Computed values

HISS predicts that a vacant O site with NH introduced, near the interface of amorphous HfO2 on amorphous In2O3 (within non-crystalline HfO2, 1.0 Å from interface no. 1) (remark: one site in one model; a metastable level in HSE06; the passivant doesn't stay bonded at the defect; the same calculation in HSE06 missed its lab check) has a +2/+1 trap level above the valence band edge of amorphous In2O3 of 1.76 eV.